Calculated properties

Q: What does G0W0@ωB97X-D3(BJ)//ωB97X-D3(BJ) give for gaseous Al(tBu)2 (name: bis(tert-butyl)aluminium) (remark: not checked against measurements)?
A: The binding energy of occupied level 13, counted from the highest, with levels of like energy grouped is 15.8 eV, the binding energy of occupied level 14, counted from the highest, with levels of like energy grouped is 17.9 eV, the binding energy of occupied level 15, counted from the highest, with levels of like energy grouped is 22.1 eV and the binding energy of occupied level 16, counted from the highest, with levels of like energy grouped is 24.9 eV.

Task: estimate the G0W0@ωB97X-D3(BJ)//ωB97X-D3(BJ) result for gaseous P(NMe2)3 (name: tris(dimethylamino)phosphine).
Answer: binding energy of occupied level 13, counted from the highest, with levels of like energy grouped 15.2 eV, binding energy of occupied level 14, counted from the highest, with levels of like energy grouped 15.7 eV, binding energy of occupied level 15, counted from the highest, with levels of like energy grouped 16.3 eV, binding energy of occupied level 16, counted from the highest, with levels of like energy grouped 16.3 eV and binding energy of occupied level 17, counted from the highest, with levels of like energy grouped 17.9 eV

Q: What does G0W0@ωB97X-D3(BJ)//ωB97X-D3(BJ) give for gaseous Zr(SiH3)(OMe)3 (name: trimethoxo(silyl)zirconium) (remark: not checked against measurements)?
A: The binding energy of occupied level 13, counted from the highest, with levels of like energy grouped is 37.2 eV.

Q: What does G0W0@ωB97X-D3(BJ)//ωB97X-D3(BJ) give for gaseous TaCl3Br (name: bromotrichlorotantalum) (remark: not checked against measurements)?
A: The binding energy of occupied level 13, counted from the highest, with levels of like energy grouped is 25.1 eV.